Computed values

Compound & Case & Method & Remark & Migration barrier of the pair of substitutional W and a vacancy on Mo sites (along [-111]) [eV] & Migration barrier of the pair of substitutional W and a vacancy on Mo sites (along [1-12]) [eV] & Migration barrier of the W interstitial or interstitialcy (along [-111]) [eV] & Migration barrier of the W interstitial or interstitialcy (along [1-12]) [eV] \\
\hline
W interface diffusion at the Mo(110) ∥ β-Si$_{3}$N$_{4}$(0001) CSL interface & 15:2 surface unit cells, twist angle 19.5°, in-plane strain in Si$_{3}$N$_{4}$ of 3.6% and 1.5% & DFT-PBEsol & the same calculation in r2SCAN missed its lab check; an idealized interface & 3.09 & 3.09 & 4.36 & 4.36 \\